First-principles data

A surface Ga atom (bonded to 4 O, and to O of the adsorbate; 1.9 Å below the adsorbate-free surface's top heavy atom) beside intact adsorbed Si(OEt)4 on clean amorphous InGaZnO<sub>4</sub> surface (θ = 0.86 nm⁻²) was studied in HSE06 ΔSCF on r²SCAN+rVV10 geometries (remark: its lab check passed, but had no case like this; one small patch, and a learned potential made the glass; its calibration, in a metal, may not carry over; at best metastable, as a reacted form is lower), where its gallium 2p3/2 ionisation energy referred to the adsorbate-free surface's vacuum level after calibration against a single measured line equals 1123.45 eV.